Task: estimate the DFT-PBEsol result for RuSi (Pm-3m) ((110)[001] shear at a constant hydrostatic pressure of 4 GPa, other stress components relaxed, stress and strain relative to the hydrostatic state).
Answer: shear stress (true) at 1.4% applied shear strain 1.18 GPa, shear stress (true) at 3.5% applied shear strain 3.20 GPa, shear stress (true) at 7% applied shear strain 6.94 GPa and shear stress (true) at 10.5% applied shear strain 10.6 GPa

Q: What does DFT-r2SCAN give for a Zn atom (bonded to 4 O and 1 H; to 4 O without the defect; 2.18 Å from the defect) at an O vacancy with one H 2.6 Å away (charge -1; as H on metal; the missing O was bonded to 3 In and 1 Zn; the metals nearest to the vacant site are In at 1.8 Å, Zn at 2.3 Å, In at 2.3 Å, In at 2.6 Å and Zn at 2.8 Å) in a-InGaZnO (In:Ga:Zn = 2:1:3) (remark: not checked against measurements; a learned potential made the glass; it may ionize in a larger cell; metals trap two of the electrons, and in HSE06 such forms are almost never as stable as charge +1; without the cell's charged background, about 0.2 eV higher per unit of positive charge; with the core hole its sign may differ)?
A: The ΔEB(Zn 1s, initial state) with respect to the pristine-film Zn average is 0.14 eV and the defect-induced initial-state shift in the Zn 1s binding energy of the same atom is -0.12 eV.

Q: What does transition-state theory on PBEsol with r²SCAN+rVV10's prefactor give for a lone Rh adatom at a square-microfaceted A step on Au(111) (remark: the same calculation in r2SCAN+rVV10 missed its lab check on barriers; the adatom is metastable, as it's lower once it enters or rearranges the surface)?
A: The rate constant k(25 °C) per path for terrace hops is 3.5e+09 s⁻¹, the rate constant k(100 °C) per path for terrace hops is 1.2e+10 s⁻¹ and the rate constant k(250 °C) per path for terrace hops is 5.2e+10 s⁻¹.

Q: What does PBEsol on HSE06 geometries give for Ca on Hf's site next to Ta on Hf's site in monoclinic HfO2 (P21/c) (charge 0, spin 1/2, about C1 symmetry, nucleus: Ta with 7 O at 1.87 to 2.24 Å, part of the defect, 3.85 Å from the atom with the most spin) (remark: this charge is never the stable one)?
A: The N↑ − N↓ in the atom's Voronoi cell is -0.001 electrons.

Task: estimate the HSE06-D3(BJ) on r²SCAN+rVV10 geometries result for a bilayer of WSiGeN4 (N-Ge-N-W-N-Si-N from the bottom) on WSi2N4 in AbBcBbA CbBaBbC stacking (stacking sequence read from the bottom up, capital letters denote anions, lattice-matched by strain) (remark: not checked against measurements; sensitive to the layer spacing, which this method didn't relax).
Answer: energy above the AbBcBbA BaAcAaB stacking 56.43 meV per unit cell

Task: estimate the r²SCAN ΔSCF on r²SCAN+rVV10 geometries result for a surface O atom (bonded to H and Ta, and to Al of the adsorbate; 2.3 Å below the adsorbate-free surface's top heavy atom) beside the adsorbed product of the step O-H* + O-AlMe2* → (O)2AlMe* + CH4 (earlier: AlMe3 monomer binds at O-H and loses Me as CH4) on amorphous Ta2O5 surface with OH at an areal density of 4.7 nm⁻² (at a coverage of 0.79/nm²) (remark: its lab check passed, but had no case like this; one small patch, and a learned potential made the glass; the surface is metastable, as it has a lower form; the product may have lower forms).
Answer: O 1s core-level binding energy (CLBE, from the surface's pre-adsorption vacuum level, aligned to one measured peak) 537.15 eV, O 1s relative binding energy (substrate line set to zero) 1.92 eV, initial-state O 1s chemical shift referenced to the substrate signal 0.47 eV and core-hole screening contribution to the O 1s BE shift relative to the substrate signal 1.45 eV

Q: What does G0W0@ωB97X-D3(BJ)//ωB97X-D3(BJ) give for gaseous MoCp(allyl)(CO)2 (name: (allyl)dicarbonyl(cyclopentadienyl)molybdenum) (remark: not checked against measurements)?
A: The binding energy of the occupied level numbered 19 from the HOMO, degenerate sets counted once is 21.6 eV, the binding energy of the occupied level numbered 20 from the HOMO, degenerate sets counted once is 23.0 eV, the binding energy of the occupied level numbered 21 from the HOMO, degenerate sets counted once is 25.0 eV, the binding energy of the occupied level numbered 22 from the HOMO, degenerate sets counted once is 27.3 eV and the binding energy of the occupied level numbered 23 from the HOMO, degenerate sets counted once is 33.2 eV.

Q: What does DFT-r2SCAN give for an O atom (bonded to 4 In; 2.53 Å from the defect) at an O vacancy (charge +2; the missing O was bonded to 4 In; nearest metals In at 2.4 Å, In at 2.4 Å, In at 2.6 Å, In at 2.7 Å and Ga at 3.3 Å) in a-InGaZnO (In:Ga:Zn = 3:2:1) (remark: not checked against measurements; a learned potential made the glass; includes a lasting rearrangement of the glass; without the cell's charged background, about 0.2 eV higher per unit of positive charge; with the core hole its sign may differ)?
A: The ΔEB(O 1s, initial state) with respect to the pristine-film O average is -0.11 eV and the defect-induced initial-state shift in the O 1s binding energy of the same atom is 0.13 eV.

Task: estimate the rev-vdW-DF2 result for atomic H adsorbed on Ir(111) precovered with 3.9 CO per nm² (1.03 nm² cell).
Answer: adsorbate net charge from Bader charge analysis -0.07 e, work-function difference between the surface with and without the adsorbate 0.00 eV and upper end of the adsorbate's harmonic vibrational spectrum 2115 cm-1

Task: estimate the r²SCAN+rVV10 result for O3 adsorbed on the hydroxylated (1-102) surface of α-Al2O3 carrying 4.1 terminal and 4.1 bridging OH per nm² (molecularly adsorbed at 0.82 per nm²).
Answer: Q_Bader(adsorbate), net -0.28 e and VL shift upon adsorption 0.03 eV

Task: estimate the r²SCAN+rVV10 result for the reaction H2O(g) → O(surface) + H2(g) on initially clean cubic TaN(100) after adsorption of 20.8 O atoms per nm² (0.77 nm² surface cell) (remark: not checked against measurements; a rebuilt layer, which a real surface needn't reach; r2SCAN+rVV10's magnetism here may be an artefact; the slab may be too thin; the starting surface has a lower form).
Answer: average reaction energy from zero to this coverage -1.91 eV

Task: estimate the PBEsol at r²SCAN's lattice result for substitutional nitrogen on the oxygen site adjacent to substitutional nitrogen on the oxygen site in anatase TiO2 (charge +2, Ci but nearly C2h symmetry, local vibrational mode: the only one, mainly a stretch of N-N) (remark: its lab check passed, but had no case like this).
Answer: harmonic wavenumber ν̃ 1556 cm-1

Task: estimate the LAK ΔSCF on r²SCAN geometries result for a Ga atom (with a share of the trapped electrons; neighbours O at 1.86, 1.89 and 1.90 Å; nearest metal Ga at 2.35 Å; 1.77 Å from the defect) at an O vacancy holding one H (charge -1; as H on metal; the missing O was bonded to 3 Ga; nearest metals Ga at 1.8 Å, Ga at 1.8 Å, Ga at 1.9 Å, Zn at 3.6 Å and Ga at 3.6 Å) in amorphous GaZnO_x (Ga/Zn = 5/1) (remark: not checked against measurements; a learned potential made the glass; metals trap two of the electrons; without the cell's charged background, about 0.2 eV higher per unit of positive charge).
Answer: Ga 2p BE shift vs. mean Ga BE of the defect-free film -0.98 eV

Q: What does r²SCAN+rVV10 give for substitutional bismuth on the arsenic site in Al4Sb3As (P-43m) (chemically ordered alloy)?
A: The QTAIM charge of the Bi atom with the defect in the 0 charge state is -1.64 e.

Task: estimate the transition-state theory on rev-vdW-DF2//r²SCAN+rVV10 result for the reaction SiH2I2(g) → SiH2I* + I* (dissociative adsorption; SiH2I goes to the Si rest atom and I to the Si adatom) at an adatom and the nearest rest atom (bare Si and bare Si) on clean Si(111)-(2×2) with adatoms (1.54 nm² surface cell) (remark: r2SCAN+rVV10 missed its lab check on barriers).
Answer: log rate (base 10, s⁻¹ per free site) with the gas at 1 Torr as the initial state, at 400 °C 2.3, log rate (base 10, s⁻¹ per free site) with the gas at 1 Torr as the initial state, at 600 °C 1.9, log rate (base 10, s⁻¹ per free site) with the gas at 1 Torr as the initial state, at 800 °C 1.7, log rate (base 10, s⁻¹ per free site) with the gas at 1 Torr as the initial state, at 1000 °C 1.6, log₁₀ of the first-order rate constant for reaction from the adsorbed state, in s⁻¹, at 400 °C 10.1 and log₁₀ of the first-order rate constant for reaction from the adsorbed state, in s⁻¹, at 600 °C 10.6

Task: estimate the PBE0-D3(BJ)/SMD//B3LYP-D4 result for aqueous Zr-O scission with the HF/H3O⁺ pair as the etchant (Zr(OH)3-OZr(OH)3 cluster for ZrO2) (route starting with metal binding of the new group, in 1 M pre-associated etchant with 3 extra explicit solvent waters) (remark: this method missed its lab check; includes the metal's uptake of water; the metal may hold too few waters; forms with a further bridge, which can be much lower, were left out).
Answer: relative free energy of the product complex (PC) at 25 °C, with the sum of the isolated reactants set to zero -129.0 kJ mol⁻¹

Q: What does r²SCAN ΔSCF on r²SCAN+rVV10 geometries give for an O atom (in C9H17N2O3Zr; bonded to H and O; accepting an H bond from O, donating an H bond to O) of the adsorbed product of the step O-Zr(C5H5)(NMe2)2* + O3 → O-Zr(C5H5)(NMe2)(NMeCH2-OOOH)* (earlier: ZrCp(NMe2)3 binds at O-H and loses NMe2 as HNMe2) on OH-terminated m-ZrO2(-111) (4.5 bridging OH nm⁻²) (at a coverage of 0.75/nm²) (remark: its lab check passed, but had no case like this; the product may have lower forms)?
A: The initial-state O 1s chemical shift referenced to the substrate signal is 2.81 eV.

Q: What does RPBE on r²SCAN geometries give for Li migration by the vacancy mechanism in TiSi2 (Cmcm) (on Si's site, paired with a vacancy of Si, axes a < c < b) (remark: not checked against measurements)?
A: The solute–vacancy binding enthalpy at 0 K (positive when the pair is bound) is -0.21 eV.

Q: What does B3LYP-D4/C-PCM give for the sixth transition state in the aqueous cleavage of the Si-N bond of SiF3-NHSiF3 (a cluster model of silicon nitride) by water (helped by H3PO4) (3 further explicit waters, etchant at 1 mol/L, associative path; at this point: Si-N breaks)?
A: The Si–N_LG distance (LG: leaving group) is 2.317 Å and the imaginary frequency magnitude is 154 cm-1.

Q: What does r²SCAN+rVV10 give for a parallel bilayer of H-WTe2 with its upper layer shifted 5/12 of the cell's long diagonal from AbA AbA stacking (sites lettered from the bottom, anions in capitals, AbA BcB is at 1/3) (remark: not checked against measurements)?
A: The E − E(AbA BcB) is 10.24 meV per unit cell, the d_int (distance between the layers' facing atomic planes) is 3.666 Å and the dipole potential step (upper vacuum relative to lower vacuum) is -31.8 mV.

Task: estimate the optB88-vdW//rev-vdW-DF2 result for the loss of one F atom from adsorbed HfNF3 to the Hf/N-terminated HfN(100) surface, leaving HfNF2* and F* (remark: the same calculation in rev-vdW-DF2 missed its lab check).
Answer: activation energy (Ea) relative to the adsorbed reactant state 1.24 eV

Task: estimate the DFT-HSE06 result for an Al vacancy near the interface of SiO2 on the polar faces of Al0.25Ga0.75N (3.1 Å into the Al0.25Ga0.75N from interface 1, the metal face, (0001), of Al0.25Ga0.75N against SiO2, at a site bonded to 4 N) (remark: one site in one model).
Answer: net spin polarization N↑ − N↓ in charge state -3 0.00 μB and shortest N–N internuclear distance across the vacancy with defect charge q = -3 3.10 Å

Q: What does optB88-vdW//rev-vdW-DF2 give for the loss of one I atom from adsorbed CH3CH2I to the Ru(0001) surface, leaving C2H5* and I*, at a PF3 precoverage of 2.9 per nm² (surface cell area 1.02 nm²) (remark: the same calculation in rev-vdW-DF2 missed its lab check on clean surfaces' barriers)?
A: The activation energy (Ea) relative to the adsorbed reactant state is 0.51 eV, the ETS − E(separately adsorbed products) is 1.92 eV and the ΔΔE_TS (covered − clean, each vs. gas phase) is 0.20 eV.

Q: What does collision-limit rate theory on ωB97M-V//ωB97X-D3(BJ) give for the gas-phase ligand exchange CuCl + Si(CH3)3(N(CH3)2) → Cu(N(CH3)2) + SiCl(CH3)3 (remark: not checked against measurements; no saddle was found, and the real rate may be far lower; the pair may be trapped as a complex)?
A: The upper bound on log10(k∞/cm³ molecule⁻¹ s⁻¹) at 100 °C is -22.5, the upper bound on log10(k∞/cm³ molecule⁻¹ s⁻¹) at 200 °C is -19.5, the upper bound on log10(k∞/cm³ molecule⁻¹ s⁻¹) at 300 °C is -17.6 and the upper bound on log10(k∞/cm³ molecule⁻¹ s⁻¹) at 400 °C is -16.2.

Q: What does DFT-HSE06 give for Ga_Si point defect close to the interface of amorphous SiO2 on amorphous InGaZnO4 (site in the amorphous SiO2 film, 1.9 Å off interface 1, CN = 4 (O)) (remark: one site in one model)?
A: The net spin polarization N↑ − N↓ in charge state 0 is 1 μB, the distance from the Ga atom to its nearest bonded neighbor, O, in the 0 charge state is 1.750 Å, the IAO-based partial atomic charge on Ga at total charge 0 is 1.16 e and the Hirshfeld spin population of the most spin-polarized atom, O, charge state 0 is 0.88 μB.

Q: What does DFT-r2SCAN give for an In atom (bonded to 6 O at 2.08 to 2.58 Å) in a-InGaZnO (In:Ga:Zn = 10:1:1) (melt-quench model no. 5, without defects) (remark: such values missed their lab check, which had only other elements; a learned potential made the glass)?
A: The QCC C_Q for In-115 is -330 MHz and the EFG asymmetry parameter η is 0.74.

Task: estimate the HISS result for substitutional calcium on the gallium site adjacent to the gallium vacancy in GaN (total magnetic moment 1 μB for q = -1 and 2 μB for q = -2, metastable configuration at q = -2) (remark: one charge is never the lowest (negative U); the pair isn't bound at some charges; such values missed their lab check).
Answer: lattice relaxation energy in charge state -1, starting from the relaxed structure of charge state -2 1.08 eV, HR factor, q = -1, starting at the q = -2 geometry 36, effective phonon energy ħΩ in charge state -1, along the -1/-2 configuration coordinate 27 meV, lattice relaxation energy in charge state -2, starting from the relaxed structure of charge state -1 1.13 eV, HR factor, q = -2, starting at the q = -1 geometry 35 and effective phonon energy ħΩ in charge state -2, along the -1/-2 configuration coordinate 29 meV

Task: estimate the RPBE on r²SCAN geometries result for Cr migration by the vacancy mechanism in TaSi2 (P6222) (on Ta's site, paired with a vacancy of Ta) (remark: the same calculation in r2SCAN missed its lab check; an upper bound; a lower path may be missing).
Answer: activation energy of diffusion at a fixed vacancy concentration 5.22 eV

Task: estimate the DFT-r2SCAN result for an O atom (bonded to 1 In and 3 Zn; to 1 In and 2 Zn without the defect; 2.71 Å from the defect) at interstitial H (charge +1; as a hydroxyl; nearest metals Zn at 2.2 Å, Zn at 2.4 Å, Zn at 2.6 Å, Zn at 2.7 Å and In at 2.8 Å) in amorphous InZnO_x (In/Zn = 1/5) (remark: not checked against measurements; a learned potential made the glass; without the cell's charged background, about 0.2 eV higher per unit of positive charge; with the core hole its sign may differ).
Answer: ΔEB(O 1s, initial state) with respect to the pristine-film O average 0.01 eV and defect-induced initial-state shift in the O 1s binding energy of the same atom 0.09 eV

Q: What does DFT-r2SCAN give for a normal Si-O bond in the near-interface region of the HfO2/Si(001) stack (0.4 Å into the Si from interface 1, the upper (001) face of Si against HfO2, total charge 0, reaction: among the atoms of Si-O + HF, a step that breaks Si-O, Hf-O, O-Hf, O-H, Hf-F, Hf-O, O-Hf, Hf-O and Hf-F and forms Si-F, O-H, O-Hf, O-Hf, Hf-O, Hf-O and O-Hf) (remark: one path at one site in one model; may include a change elsewhere in the stack; not checked against measurements)?
A: The EIS relative to neutral site + HF(g) is -0.88 eV and the energy of the reaction-path end point relative to the neutral site and HF at infinite separation is 1.40 eV.

Task: estimate the r²SCAN+rVV10 result for the band of the In-O stretch of OH bonded to Hf and In (mixed with the symmetric In-O stretch of OH bonded to three In; one mode per cell) at the reacting site after the step O-H* + HfCl4 → O-HfCl3* + HCl on hydroxylated (111) facet of bixbyite-structured In2O3 with 3.4 bridged OH groups/nm² (cell area 1.8 nm²) (remark: such values missed their lab check in r2SCAN+rVV10; the product may have lower forms; less sure, as it couples to atoms that were held).
Answer: band position (harmonic approximation) 393 cm-1 and harmonic vibrational frequency upon H-to-D isotopic substitution 384 cm-1

Task: estimate the DFT-HSE06 result for B on Si's site with added H near the interface of SiO2 on Si0.75Ge0.25(001) strained to Si (3.5 Å from interface 1 on the Si0.75Ge0.25 side) (remark: one site in one model; not checked against measurements).
Answer: final-minus-initial energy of the passivation reaction, exchanging atoms with molecular H2, at EF = Ev + Eg/2 of Si0.75Ge0.25 0.62 eV